Computed values

Within r2SCAN+rVV10, silicon-doped wurtzite Al₀.₇₅Sc₀.₂₅N (6.25% of the cation sites) with 2.08% compensating cation vacancies ((0001) film, -3% biaxial strain, one Al₃₂Sc₁₂Si₃N₄₈ SQS, lowest-barrier unconstrained switching path found, 48 f.u.) is found to have a V‡ per cation site of 22.29 Å3, a c/a ratio at the transition state of 1.702 and a calculated E_gap (at the transition state) of 2.9 eV.
A Zn atom (bonded to 4 O at 1.93 to 2.03 Å) in non-crystalline Ga-Zn oxide of metal composition Ga:Zn = 2:1 (pristine structure from quench run 8) was studied in HSE06 on r2SCAN geometries (remark: such values missed their lab check; a learned potential made the glass), where its C_Q(⁶⁷Zn) equals 11.0 MHz.
The reaction SiH4(g) + Cl* → SiH3* + HCl(g) (exchange with a surface group; the two bonds swap partners) at a surface Ge atom on Cl-covered Ge(110) (1.36 nm² cell) was studied in rev-vdW-DF2//r2SCAN+rVV10 (remark: not checked against measurements; includes the strain of a crowded layer), where its activation energy with respect to the adsorbed reactant equals 2.38 eV, its apparent barrier referenced to separated reactants equals 2.11 eV and its overall energy barrier including desorption (largest rise from any state to a later one) equals 2.38 eV.
A pair made of a Ga atom occupying an Al lattice site and a H interstitial in sapphire (Al₂O₃) (M_tot = 0 μ_B at q = +1, M_tot = 1 μ_B at q = 0, metastable state at q = +1) was studied in HISS + one-dimensional multiphonon theory with HSE06 coupling (remark: one charge is never the lowest (negative U); one vibration describes it poorly; from an extrapolated curve; other routes probably dominate; such values missed their lab check badly, and real capture can be far faster), where its direct multiphonon electron capture cross-section at 300 K, charge state +1 equals 1.2e-17 cm².
Within rev-vdW-DF2, Mo(CO)₆(ads) on Si-terminated t-MoSi₂(112) (Cl precoverage = 6.1 nm⁻²) (1.65 nm² surface supercell) (remark: this method missed its lab check on clean surfaces; the surface itself rearranges; an adsorbed state may be short-lived; the search may have missed a lower arrangement of the layer; may include a further rebuilding of the surface; it binds differently on the clean surface) is found to have an E_ads − E_ads(clean surface), positive if weaker of 0.03 eV.
The reaction O-H* + O-InMe2* → (O)2InMe* + CH4 (later ligand exchange; following O-H* + InMe3 → O-InMe2* + CH4; the grafted In is bonded to one O and one OH of the surface) on Si(100)-(2×1), with one OH and one H on each dimer, and every OH on the same side of the row (1.18 nm² cell) was studied in r2SCAN+rVV10 (remark: this method missed its lab check on barriers), where its energy barrier equals 1.09 eV and its back-reaction barrier from the surface-bound products equals 1.30 eV.
a parallel-plate capacitor of wurtzite-type Al₀.₆₇Sc₀.₃₃N(0001) with both Pt(111) plates grounded (8 cation planes thick, ordered alloy with zigzag chains of the rarer cation, fcc Pt strained to fit the film, abrupt single-domain model, with Al in place of the metal of the electrode's first plane at its top interface, polarized away from the top interface, planes counted from the interface that the polarization points away from) was studied in r2SCAN+rVV10 (remark: not checked against measurements; an electrode reconstructed), where its mean Bader charge per cation in cation plane 7 equals 2.23 e and its mean Bader charge per cation in cation plane 8 equals 2.18 e.
Within r2SCAN ΔSCF on r2SCAN+rVV10 geometries, a surface Si atom (bonded to O and 2 Si, and to F of the adsorbate; 1.5 Å below the adsorbate-free surface's top heavy atom) beside reacted NF3 (split into F2N (on Ge) and F (on Si)) on Si0.5Ge0.5(100), with OH on each dimer's Si and H on its Ge, on alternate sides of the row (coverage 0.82 per nm²) (remark: one random arrangement of the alloy; other products may be lower) is found to have a binding energy E_b of the silicon 2p3/2 level with respect to the vacuum level of the surface without adsorbates (calibrated to one measured line) of 105.43 eV, an E_B(Si 2p3/2) − E_B(substrate Si 2p3/2) of 1.79 eV, a Si 2p3/2 BE shift from the substrate line (initial-state part only) of 0.86 eV and a final-state (screening) contribution to the Si 2p3/2 binding energy shift from the substrate line of 0.93 eV.
Within optB88-vdW//rev-vdW-DF2, the reaction HCOOH* → HCO* + OH* on Mo(110) precovered with 1.1 PhMe per nm² (1.75 nm² surface supercell) (remark: the same calculation in rev-vdW-DF2 missed its lab check on clean surfaces' barriers; any barrier to entering the layer is left out) is found to have an E_TS relative to the gas-phase reactant of -1.41 eV.
Within r2SCAN+rVV10//rev-vdW-DF2, the reaction Al(acac)(CH3)2* → Al(acac)(CH3)* + CH3* on Al/Ru-terminated RuAl(110) (acac: acetylacetonate) (remark: the same calculation in rev-vdW-DF2 missed its lab check; the slab's lower magnetic state isn't used) is found to have an intrinsic activation energy of the surface step, from the adsorbed reactant of 0.06 eV and an E_TS relative to the gas-phase reactant of -2.61 eV.
the aqueous conversion of [Ce(SO4)(OH)(H2O)7]⁺ (tricapped trigonal prismatic, singlet, ligand bound by 1 sulfuryl O) to [Ce(SO4)(OH)(H2O)6]⁺ (dodecahedral, singlet, ligand bound by 1 sulfuryl O) (balanced by liquid water; ligand, in any protonation state: sulfate) was studied in r2SCAN-D4/SMD//B3LYP-D4 with no outer waters (remark: not checked against measurements), where its change in standard Gibbs free energy at 25 °C equals -9.3 kJ/mol.
Within r2SCAN ΔSCF on r2SCAN+rVV10 geometries, a surface O atom (bonded to 3 Zn, and to In of the adsorbate; 0.1 Å below the adsorbate-free surface's top heavy atom) beside the adsorbed product of the step O-H* + InEt3 → O-InEt2* + C2H6 on hydroxylated wurtzite ZnO(0001), with 5.6 bridging OH per nm² (coverage 0.92 per nm²) (remark: its lab check passed, but had no case like this; the slab has an unscreened polarization field; the slab's own field lowers the top's lines by roughly 0.2 eV against the substrate's; the product may have lower forms) is found to have a binding energy E_b of the oxygen 1s level with respect to the vacuum level of the surface without adsorbates (calibrated to one measured line) of 532.40 eV, an E_B(O 1s) − E_B(substrate O 1s) of -0.88 eV and an O 1s BE shift from the substrate line (initial-state part only) of -0.74 eV.